Simulation summary

| crystal | space group | functional | total magnetic moment per atom [Bohr magnetons per atom] |
|---|---|---|---|
| RbZnAuS2 | Cmme | r2SCAN+rVV10 | 0.00 |
| Ba5Au2O8 | I4/mmm | r2SCAN+rVV10 | 0.00 |